Simulation summary

Calculations on lithium thallium neptunium selenide (LiTlNpSe₃) [Cmcm, No. 63] with r2SCAN+rVV10 shifted to the HSE06 gap yield a RI at 589 nm (along a) of 3.19, a refractive index at 589 nm for light polarized along b of 2.86 and a n (E ∥ c, λ = 589 nm) of 2.96.
With r2SCAN+U shifted to the HSE06 gap, we obtain for Bi2NiZrO6 [P21/c] a refractive index at 589 nm for light polarized along b of 2.49, an index of refraction at 589 nm almost perpendicular to the ab-plane of 2.50 and a principal refractive index at 589 nm (8° from a) of 2.54.